DFT results

bond-breaking step CH₄* → CH₃* + hydrogen adatom on iridium (111) with a preadsorbed CH density of 7.8 nm⁻², 1.03 nm² cell by RPBE//rev-vdW-DF2 (remark: not checked against measurements) -> energy of reaction with all species adsorbed separately 0.89 eV
CH₂CH(CH₂)O + O → CH₂CH(CH)O + OH reaction with all species adsorbed on Mo(321) by RPBE//rev-vdW-DF2 (remark: not checked against measurements) -> energy of reaction with all species adsorbed separately 0.80 eV
clean (110) surface of tungsten, reaction HfCpCl3 → Hf(C5H5)Cl2* + Cl* (HfCpCl3 = trichloro(cyclopentadienyl)hafnium) at a full inhibitor layer of bis(dimethylamino)dimethylsilane (bound by SiMe2(NMe2)2 → SiC4H12N* + C2H6N*; 1.3 per nm²), less one molecule per cell,, 1.48 nm² cell by rev-vdW-DF2//r²SCAN+rVV10 (remark: not checked against measurements) -> ΔE_rxn (separated reactants → adsorbed products) -2.43 eV
isomerization of the cyclic adsorbate cyclo[CCCHCHCCHCHCH]* to ring-opened CCHCHCHCCHCHC* on Rh(111) by optB88-vdW//rev-vdW-DF2 (remark: not checked against measurements) -> energy of reaction with all species adsorbed separately -0.52 eV
the reaction SiN(CH3)2* → N(CH3)2* + Si* on Si-terminated hexagonal MoSi2(10-11) by rev-vdW-DF2 (remark: not checked against measurements) -> energy of reaction with all species adsorbed separately 0.02 eV
amorphous HfO₂ network, reaction Hf-O + H2 → Hf-H + H-O of one molecule with one Hf-O bond, at one 1.91 Å bond picked for a low product, with the attacked Hf bonded to 6 O, and the leaving O to 2 Hf at an angle of 140° to the bond by rev-vdW-DF2 on r²SCAN+rVV10 geometries (remark: the same calculation in r2SCAN+rVV10 missed its lab check on reaction energies; a learned potential made the glass; the search is unsure in glasses with a metal; the attacked bond doesn't fully break) -> reaction energy relative to the gas-phase molecule and the pristine glass (negative = exothermic) 0.22 eV
clean (0001) surface of ruthenium, reaction Ru(EtCp)2 → C14H17Ru* + H* (by C-H scission; Ru(EtCp)2 = bis(ethylcyclopentadienyl)ruthenium) at a full inhibitor layer of diethyl disulfide (bound by Et2S2 → 2 C2H5S*; 2.5 per nm²), 1.57 nm² cell by r²SCAN+rVV10 (remark: not checked against measurements; the inhibitors move aside, over an unknown barrier) -> ΔE_rxn (separated reactants → adsorbed products) -0.02 eV
clean (111) surface of copper, reaction CH3O3S* → CH3O2S* + O* at a full inhibitor layer of methanesulfonic acid (bound by MeSO3H → CH3SO3* + ½ H2; 5.4 per nm²), 1.48 nm² cell by r²SCAN+rVV10 (remark: this method missed its lab check on layers' densities and losses; other bonds change too; the initial surface has a lower form; the products may lie far above their lowest places) -> ΔE_r (products adsorbed on the surface) 0.70 eV
scission of surface-bound Ti(NH₂)I₄ into surface-bound TiI₄ and NH₂ on the N/Ti termination of TiN(100) by RPBE//rev-vdW-DF2 (remark: this method puts whole depositions too far uphill; an adsorbed state has a lower form, perhaps behind a barrier) -> energy of reaction with all species adsorbed separately 1.05 eV
α-cristobalite SiO2(101) with 4.9 Si-H per nm², reaction Si-H* + SiMe3(NMe2) → Si-SiMe3* + HNMe2 (SiMe3(NMe2) = (dimethylamino)trimethylsilane), 1.63 nm² cell by HSE06-D3(BJ)//r²SCAN+rVV10 (remark: not checked against measurements) -> ΔE_rxn (separated reactants → adsorbed products) 0.06 eV, reaction energy from the separated reactants to the separated products 0.28 eV, desorption energy E_des of the gas-phase product 0.22 eV
reaction cyclo[CH(SiCl)CHCHCHCH]* → cyclo[CH(Si)CHCHCHCH]* + Cl* on Si-terminated C49-TiSi2(021) (axes a < c < b) by optB88-vdW//rev-vdW-DF2 (remark: not checked against measurements) -> energy of reaction with all species adsorbed separately -0.30 eV
(2×1) Si(100) with one fluorine atom chemisorbed on each atom of the surface dimers, etch step (*Si)SnF3 + *Si-F → *Si + *Si + SnF4(g) (SnF4 leaving, with a neighbour's F; once the site has reacted with 2 F2; Sn in place of the reacting Si atom), 1.18 nm² cell by HSE06-D3(BJ)//r²SCAN+rVV10 (remark: r2SCAN+rVV10 missed its lab check on desorption; may include the relief of strain in an etched pit) -> reaction energy to separated products 3.03 eV
elementary step Si(CH₃)₂(CHCH₂)* → Si(CH₃)₂* + CH₂CH* on θ-CuAl₂(001) with Al termination by optB88-vdW//rev-vdW-DF2 (remark: not checked against measurements) -> energy of reaction with all species adsorbed separately -0.24 eV
bond-breaking step that turns adsorbed CH₃CCCCH₃ into adsorbed CH₃CCCCH₂ plus hydrogen adatom on Co/Si-terminated CoSi₂(110) by rev-vdW-DF2 (remark: not checked against measurements) -> energy of reaction with all species adsorbed separately 0.08 eV
reaction Si(CH3)(OC(CH3)(CHC(CH3)(O)))* → acac* + SiCH3* on Ni(111), acac: acetylacetonate by rev-vdW-DF2 (remark: not checked against measurements) -> energy of reaction with all species adsorbed separately 0.34 eV
bimolecular surface step Rh(PF₃)₂(ad) + Al(CH₃CH(CH₂)CH₃)3Cl(ad) → Rh(CH₃CH(CH₂)CH₃)(PF₃)₂(ad) + Al(CH₃CH(CH₂)CH₃)2Cl(ad) on the Al/Rh-terminated (110) facet of RhAl by r²SCAN+rVV10//rev-vdW-DF2 (remark: this method puts whole depositions too far uphill; an adsorbate has partly split) -> energy of reaction with all species adsorbed separately -0.58 eV